* a-In-Zn-O (cation ratio In:Zn = 2:1), In atom (bonded to 5 O; 2.62 Å from the defect) at two interstitial H from a split H2 (charge 0; as one H on metal and a hydroxyl; the metals nearest to either H are Zn at 1.8 Å, In at 2.0 Å, Zn at 2.5 Å, In at 2.6 Å and In at 2.6 Å): DFT-r2SCAN (remark: not checked against measurements; a learned potential made the glass; with the core hole its sign may differ) initial-state In 1s core-level shift (CLS) from the mean In binding energy in the defect-free film 0.29 eV, In 1s binding energy shift in the initial-state approximation, relative to the same atom without the defect 0.17 eV
* CH₃CH(CH₃)OH adsorbed on Cl-precovered Rh(111) with 6.0 Cl atoms per nm², 1.01 nm² surface supercell: r2SCAN+rVV10//rev-vdW-DF2 (remark: the same calculation in rev-vdW-DF2 missed its lab check on clean surfaces; the slab's lower magnetic state isn't used) surface binding energy of the adsorbate, E_b (negative if bound) -1.10 eV, adsorption energy relative to that on the clean surface (positive = destabilized) -0.07 eV
* elementary step SiH₂Cl₂(ads) → SiHCl₂(ads) + H(ads) on CO-precovered (5.7 nm⁻²) δ-Ni₂Si(100) with Ni termination, indexed in the b < a < c setting, 1.05 nm² surface supercell: harmonic transition-state theory on r2SCAN+rVV10//rev-vdW-DF2 (remark: the same calculation in rev-vdW-DF2 missed its lab check on clean surfaces' barriers; the layer rearranges into a higher form than its reference, and a lower one may exist) log10 k_b (s⁻¹ per site, unit coverages) at 300 °C 12.5, log10 of the reactive sticking coefficient at 300 °C, neglecting site blocking by the layer 0.0
* monoclinic HfO2 [P21/c], Si on Hf's site next to Ta on Hf's site, in its lowest form at each charge: DFT-HSE06 (remark: the supercell may bias an open shell's anisotropy; a charge isn't stable at this strain; not checked against measurements) Fermi level above E_V at which the stable charge state changes between 0 and -1, with +2% biaxial strain in the (001) plane 4.594 eV
* a-In-Zn-O (cation ratio In:Zn = 1:2), In atom (bonded to 5 O; to 6 O without the defect; 3.57 Å from the defect) at interstitial H (charge -1; as H on metal; nearest metals Zn at 1.6 Å, Zn at 1.7 Å, Zn at 3.2 Å, Zn at 3.2 Å and Zn at 3.2 Å): DFT-r2SCAN (remark: such values missed their lab check, which had only other elements; a learned potential made the glass; usually not the lowest form at this charge; the sign means little, as η is near 1) quadrupole coupling constant C_Q of ¹¹⁵In -216 MHz, η (EFG) 0.94
* gaseous GaH3, name: gallium trihydride: binary-encounter-Bethe (BEB) theory on G0W0 levels//ωB97X-D3(BJ) (remark: not checked against measurements) total electron ionization cross section at 100 eV 4.41 Å², total electron ionization cross section at 200 eV 3.59 Å², total electron ionization cross section at 500 eV 2.29 Å², total electron ionization cross section at 1000 eV 1.48 Å²
* amorphous oxide with a metal composition of In:Ga:Zn = 1:1:2, Zn atom (bonded to 5 O; 3.55 Å from the defect) at an O vacancy (charge 0; the missing O was bonded to 2 In, 1 Ga and 1 Zn; nearest metals Ga at 1.6 Å, In at 1.9 Å, Zn at 2.3 Å, In at 2.7 Å and Ga at 3.0 Å): HSE06 on r2SCAN geometries (remark: such values missed their lab check; a learned potential made the glass; includes a lasting rearrangement of the glass) ⁶⁷Zn quadrupolar coupling constant C_Q 17.4 MHz
* rutile TiO₂, Fe at the Ti position: DFT-HSE06 (remark: a further charge may be stable; this method missed its lab check) highest thermodynamically stable charge state 3 e, lowest stable charge state -2 e
* α-Al2O3 [R-3c], Mg on Al's site next to N on O's site, charge 0, spin 1, about C1 symmetry, nucleus: Al with 5 O at 1.80 to 1.94 Å and 1 N at 2.25 Å, 2.25 Å from the atom with the most spin: PBEsol on HSE06 geometries (remark: the isotropic part lacks core polarization) isotropic ²⁷Al HFCC -5.65 MHz, axial part b of the aluminum-27 hyperfine interaction (A∥ = A_iso + 2b) 2.04 MHz
* gaseous SiCl2(NMe3), name: dichloro(trimethylamine)silicon: G0W0@ωB97X-D3(BJ)//ωB97X-D3(BJ) electron binding energy of occupied level 13, numbered downward from the highest with degenerate levels taken together 18.1 eV
* beta-SiC, Mn at the Si position, spin magnetic moments of 4 and 5 μB in charge states -1 and -2, respectively: DFT-r2SCAN (remark: one charge would lose its carrier to a band; such values missed their lab check) emission linewidth at 0 K for hole capture by the -2 charge state 0.34 eV
* Al [Fm-3m], vacancy-mediated Ca diffusion, substituting for Al, as a complex with a vacant Al site: DFT-r2SCAN (remark: not checked against measurements) barrier to long-range 3D migration 0.72 eV, E_saddle,max (solute hops) − E_min (solute–vacancy pair) 0.21 eV, binding energy of the solute–vacancy pair (positive values mean binding) 0.29 eV
* saddle point for the gas-phase Ga(CH₃)(NH₂)₂ + NH₃ → Ga(NH₂)₃ + CH₄ protonolysis reaction, S = 0 pathway: ωB97X-D3(BJ) imaginary-mode wavenumber (magnitude) 1582 1/cm, Ga···H separation in the additional bonding contact between the reactants 1.89 angstrom, Mayer bond index of the additional Ga–H bond joining the two reactants 0.14, total Hirshfeld charge of the reactant 1 fragment -0.03 e
* Ge(100)-(2×1), with one Cl on each dimer atom, surface Ge atom (bonded to 3 Ge, and to N of the adsorbate; 1.8 Å below the adsorbate-free surface's top heavy atom) beside reacted Hf(NMe2)4 (turned into C8H24ClHfN4 (with Cl from the slab, on Ge)), coverage 0.78 per nm²: r2SCAN ΔSCF on r2SCAN+rVV10 geometries (remark: its lab check passed, but had no case like this; a 3p hole stands in for the 3d one; other products may be lower; less sure, as electrons probably drifted into a level that the hole pulls down) Ge 3d5/2 core-level binding energy (CLBE, from the surface's pre-adsorption vacuum level, aligned to one measured peak) 35.70 eV, ΔE_B(Ge 3d5/2) relative to the substrate line 0.46 eV, final-state contribution to the Ge 3d5/2 core-level shift relative to the substrate peak 0.18 eV
* hydrolytic Si–H scission in SiF₃-H by H₃O⁺ under acidic aqueous conditions, associative attack at 1 molar etchant, with 3 more water molecules included explicitly: ωB97M-V/C-PCM//B3LYP-D4 (remark: this method missed its lab check; the change with temperature is unreliable; probably too high, as the hydronium must stay beside the bond) decadic logarithm of the Eyring–Polanyi rate per bond in s⁻¹ at 80 °C with etchant at 1 mol dm⁻³ -6.1, decadic logarithm of the Eyring–Polanyi rate per bond in s⁻¹ at 160 °C with etchant at 1 mol dm⁻³ -4.5
* cubic diamond (C), As at a substitutional site adjacent to an interstitial H atom, N↑ − N↓ equivalent to 1 μB at q = +1 and 0 μB at q = 0, higher-lying local minimum at q = 0: HISS (remark: the pair isn't bound at some charges) mass-weighted atomic displacement between the relaxed +1 and 0 charge states 0.54 amu^½ Å, ΔR_max between charge states +1 and 0 0.18 angstrom
* a-In-Ga-O (cation ratio In:Ga = 2:1), In atom (neighbours O at 1.99, 2.06, 2.09, 2.22 and 2.52 Å; nearest metal Ga at 2.99 Å; 2.46 Å from the defect) at an O vacancy (charge +2; the missing O was bonded to 4 In; nearest metals In at 2.3 Å, In at 2.4 Å, In at 2.5 Å, In at 2.8 Å and In at 3.0 Å): HSE06 on r2SCAN geometries (remark: such values missed their lab check, which had only other elements; a learned potential made the glass) quadrupole coupling constant C_Q of ¹¹⁵In -380 MHz, η (EFG) 0.48
* zinc-blende-type Zn₀.₆₇Mg₀.₃₃O alloyed with La, with cation-site fractions of 12.5% La and 6.25% compensating vacancies, no applied stress, one SQS realization with cell contents Zn₂₃Mg₁₆La₆O₄₈: DFT (LDA) (remark: not checked against measurements) cell parameter a 4.568 angstrom
* bare bixbyite Y2O3(111), ligand transfer O* + BF3 → O-BF2* + F*, which hands F to a top Y atom (originally bonded to 5 O), 1.94 nm² cell: transition-state theory on rev-vdW-DF2//r2SCAN+rVV10 (remark: not checked against measurements; the ligand ends on another atom) log10 of the unimolecular rate constant in s⁻¹ at 150 °C, adsorbed state to transition state 8.5, log10 of the unimolecular rate constant in s⁻¹ at 250 °C, adsorbed state to transition state 9.5, log10 of the unimolecular rate constant in s⁻¹ at 350 °C, adsorbed state to transition state 10.2
* Mn at the coincidence interface of Ir(111) with two sheets of graphene, one solute atom per 0.83 nm², matched at 13:16 surface cells, rotated by 13.9°, graphene strained by -0.5% and -0.5%: r2SCAN+rVV10 (remark: not checked against measurements; an idealized interface, with no sites tried inside the graphene) segregation energy at the preferred site with respect to the substitutional position in bulk Ir (negative = exothermic) -0.36 eV
* reaction Ni(dmap)2* → Ni(dmap)* + dmap* on Ni/Si-terminated NiSi(111) precovered with 1.3 dmap per nm², 1.54 nm² cell, dmap: 1-dimethylamino-2-propoxide: harmonic transition-state theory on rev-vdW-DF2 (remark: this method missed its lab check on clean surfaces' barriers; an earlier saddle may be higher; may be too fast, as any rise to the separated fragments isn't counted) log10 of the forward rate constant in s⁻¹ at 200 °C 7.7, log10 of the forward rate constant in s⁻¹ at 300 °C 8.5, log10 of the forward rate constant in s⁻¹ at 400 °C 9.1, log10 of the reactive sticking coefficient at 300 °C, neglecting site blocking by the layer 0.0
* hydroxylated w-ZnO(0001) with a bridging OH coverage of 5.6 nm⁻², intact adsorbed NH3, surface concentration Γ = 0.92 nm⁻²: r2SCAN on r2SCAN+rVV10 geometries (remark: the slab has an unscreened polarization field; a bond of the surface opens) E_vac(with adsorbate) − E_vac(without adsorbate) 1.01 eV
* NH₂/NH-terminated amorphous Si₃N₄ after structural rearrangement, one impact of a neutral 5 eV Cl atom, incident along the normal, aimed at a point 0.1 Å from the highest Si atom, on a line that passes 0.60 Å from H 0.7 Å above the top and 0.66 Å from N at the top, slab at 0 K, at the moment of the greatest force on the projectile: r2SCAN molecular dynamics (remark: the total energy wasn't well conserved; one trajectory, not a mean; a learned potential made the glass) E_kin,proj 0.35 eV
* OH-terminated amorphous InGaZnO₄ (6.9 OH nm⁻²), band of the bend of OH bonded to Hf and In (the higher in wavenumber of 2 such; one mode per cell) at the reacting site before the step O-HfCl3* + H2O → O-HfCl2(OH)* + HCl (earlier: HfCl4 binds at O-H and loses Cl as HCl), 1.2 nm² supercell: DFT-PBEsol (remark: such values missed their lab check in r2SCAN+rVV10; one small patch, and a learned potential made the glass; other bonds also changed, which the equation doesn't show) harmonic frequency 1251 1/cm
* a-Ga-Zn-O (cation ratio Ga:Zn = 2:1), 96 O atoms, melt-quench model no. 7, without defects: r2SCAN with semicore states (remark: such values missed their lab check; a learned potential made the glass) all-site mean magnitude of C_Q (e²qQ/h) for ¹⁷O 4.90 MHz, mean oxygen-17 quadrupolar coupling magnitude C_Q for the 3 atoms with 2 metal nearest neighbours 5.28 MHz, mean oxygen-17 quadrupolar coupling magnitude C_Q for the 81 atoms with 3 metal nearest neighbours 5.13 MHz, mean oxygen-17 quadrupolar coupling magnitude C_Q for the 12 atoms with 4 metal nearest neighbours 3.21 MHz
* low-cristobalite SiO₂(101) carrying 4.9 single (Q³) SiOH groups per 100 Å², reaction Al-O-H* + InMe3 → Al-O-InMe2* + CH4 (next cycle's ligand exchange; following O-H* + AlMe3 → O-AlMe2* + CH4 and then O-AlMe2* + H2O → O-AlMe(OH)* + CH4 and then O-AlMe(OH)* + H2O → O-Al(OH)2* + CH4; the grafted Al is bonded to one O and one OH of the surface), 1.63 nm² surface cell: r2SCAN+rVV10 (remark: this method missed its lab check on barriers; the reference surface relaxed to a lower form; the starting fragment isn't quite the equation's) E_act (adsorbed reactants → TS) 0.39 eV, saddle-point energy relative to the reactant asymptote -0.76 eV, ΔE‡_rev (adsorbed products → TS) 1.52 eV
* formation of [Ga(C₅H₁₀NO₂S)(H₂O)₄]²⁺ and 2 H₂O from [Ga(H₂O)₆]³⁺ and C₅H₁₀NO₂S⁻ in aqueous solution, ligand, in any protonation state: L-methioninate: LC-ωPBE-D3(BJ)/SMD//B3LYP-D4 with no outer waters (remark: the same calculation in ωB97M-V/SMD missed its lab check; the method's mean absolute error on like measurements is 10.4 log units) log10 of the association constant at 25 °C 23.9
* amorphous oxide with a metal composition of In:Ga:Zn = 1:2:1, Ga atom (bonded to 5 O at 1.84 to 2.04 Å), melt-quench model no. 5, without defects: r2SCAN with semicore states (remark: such values missed their lab check; a learned potential made the glass) gallium-71 quadrupolar coupling C_Q -17.2 MHz
* Ga₂O₃ in the amorphous state, O atom (neighbours Ga at 1.91 Å (which has 5 O), Ga at 1.96 Å (4 O), Ga at 1.97 Å (5 O), Ga at 2.14 Å (4 O)), undefected host, quenched structure no. 5, broadening width 1 eV, energies corrected to reproduce the experimental peak in ZnO: LAK with a full core hole on r2SCAN geometries (remark: not checked against measurements; a learned potential made the glass) oxygen K-edge photoabsorption cross section at peak 1 of 3 1.53 Mb, X-ray absorption cross-section σ at the 2nd of 3 O K-edge peaks 0.90 Mb, maximum cross-section of the 3rd of 3 peaks in the O K-edge absorption spectrum 0.32 Mb
* monoclinic ZrO₂, Ge at the Zr position adjacent to Mg at the Zr position, charge -1, spin 1/2, about C1 symmetry, nucleus: Ge with 6 O at 1.85 to 2.04 Å, part of the defect, 1.85 Å from the atom with the most spin: DFT-HSE06 (remark: this charge is never the stable one; the isotropic part lacks core polarization) ⁷³Ge hyperfine principal value A_1 (ordered by increasing magnitude) 8.52 MHz, intermediate-magnitude principal value of the ⁷³Ge hyperfine tensor 8.67 MHz, germanium-73 hyperfine interaction along the principal axis of strongest coupling 9.32 MHz
* bulk SiGe (F-43m) in which 1.56% of the germanium sites are occupied by vanadium (impurity density 3.7×10²⁰ cm⁻³), ordered alloy, periodically repeated neutral dopants, lattice constants fixed at the undoped r2SCAN values, no SOC: DFT-r2SCAN (remark: not checked against measurements) height of the L valley above the bottom of the conduction band in the pure host 0.421 eV, doping-induced change in the conduction valley offset E_L − E_c -0.008 eV
* rutile GeO2 [P42/mnm], Tc on Ge's site, charge +2, spin 1/2, about D2h symmetry, nucleus: Ge with 6 O at 1.85 to 1.99 Å, 3.5 Å from the atom with the most spin, mean of 4 alike: DD-PBE0 on HSE06 geometries (remark: the isotropic part lacks core polarization) isotropic ⁷³Ge hyperfine constant -3.29 MHz, uniaxial part (A∥ − A_iso)/2 of the Ge-73 hyperfine tensor -0.34 MHz